DFT results

At the HSE06 level, In2SbGaAlAs5 [Cm] (+3% uniaxial strain along [001]) shows a calculated E_gap of 0.60 eV.